DFT results

With r2SCAN, with a whole hole, we obtain for ordered HgSe<sub>0.5</sub>S<sub>0.5</sub> (space group P-4m2, #115) (element: S, hole: whole) a S K-edge E<sub>0</sub> (first inflection, FCH) of 2470.1 eV, a position of the first S K-edge XANES peak (full core hole) of 2471.0 eV, an absorption cross-section at the first S K-edge peak with a full core hole of 0.175 Mb and a position of the sulfur K-edge absorption maximum in the full core-hole (FCH) approximation of 2471.0 eV.
Calculations on ScPdGa (space group Pnma) with DFT (r2SCAN) yield a formation energy of -0.89 eV atom⁻¹.
Calculations on LiPd8Sb2 (space group Immm) with DFT (r2SCAN) yield a density ρ of 10.29 g/cm³, an energy relative to competing phases of 40 meV per atom, an energy of cohesion of 3.98 eV atom⁻¹ and a N(E<sub>F</sub>) of 0.29 per eV per atom.
With DFT (r2SCAN), we obtain for LiMgP (space group P-43m) a formation energy of -0.88 eV atom⁻¹.
With DFT (r2SCAN), we obtain for the (010) surface of Ti9SnO20 (space group C2/m) an IP of 7.81 eV.
Calculations on Hf3SiO8 (space group C2) with hybrid DFT (HSE06) yield a calculated smallest direct gap of 6.53 eV, a density ρ of 9.06 g/cm³ and an energy relative to competing phases of 65 meV per atom.
Calculations on the (13-1) Al<sub>5</sub>P<sub>3</sub>Se<sub>3</sub> surface (space group Cm, #8) with DFT (r2SCAN) yield an E<sub>surf</sub> of 0.86 J m⁻².
With DFT (r2SCAN), we obtain for Li3DyP2 (space group P-3m1) a density ρ of 4.24 g/cm³ and an energy relative to competing phases of -3 meV per atom.